First-principles data

Compound & Symmetry & Functional & Result \\
\hline
YBO$_2$Te & Cmc2$_1$, orthorhombic & r²SCAN & average self-force constant of Y 140 N/m; average self-force constant of B 673 N/m; average self-force constant of O 418 N/m; average self-force constant of Te 81 N/m \\
AlCr$_3$VS$_8$ & R3m, rhombohedral & r²SCAN & average self-force constant of Al 187 N/m; average self-force constant of Cr 186 N/m; average self-force constant of V 181 N/m; average self-force constant of S 155 N/m \\
Mn2CoGa & Imm2 & r²SCAN & average self-force constant of Mn 140 N/m; average self-force constant of Co 135 N/m; average self-force constant of Ga 136 N/m \\
yttrium calcium oxyborate & Cm, monoclinic & r²SCAN & average self-force constant of Ca 143 N/m; average self-force constant of Y 223 N/m; average self-force constant of B 626 N/m; average self-force constant of O 290 N/m \\
beta-Ag2Te & P21/c & r²SCAN & average self-force constant of Ag 42 N/m; average self-force constant of Te 75 N/m \\
Y$_{10}$RhAl$_3$ & P6$_3$/mmc, hexagonal & r²SCAN & average self-force constant of Y 80 N/m; average self-force constant of Rh 86 N/m; average self-force constant of Al 58 N/m \\
barium tetraborate & Pmn2$_1$, orthorhombic & r²SCAN & average self-force constant of Ba 138 N/m; average self-force constant of B 485 N/m; average self-force constant of O 403 N/m \\
TaRhSn & F$\bar{4}$3m, cubic & r²SCAN & average self-force constant of Ta 215 N/m; average self-force constant of Rh 238 N/m; average self-force constant of Sn 196 N/m \\
CuMnCr4S8 & F-43m & r²SCAN & average self-force constant of Cu 77 N/m; average self-force constant of Mn 136 N/m; average self-force constant of Cr 171 N/m; average self-force constant of S 145 N/m \\
Ag$_4$I$_3$Br & I$\bar{4}$2m, tetragonal & r2SCAN+rVV10 & average self-force constant of Ag 41 N/m; average self-force constant of I 70 N/m; average self-force constant of Br 62 N/m \\
AgNi(SO4)2 & P-1 & r2SCAN+U & average self-force constant of Ag 125 N/m; average self-force constant of Ni 181 N/m; average self-force constant of S 1133 N/m; average self-force constant of O 357 N/m \\
Co2FeS4 & Fd-3m & r²SCAN & average self-force constant of Co 234 N/m; average self-force constant of Fe 143 N/m; average self-force constant of S 172 N/m \\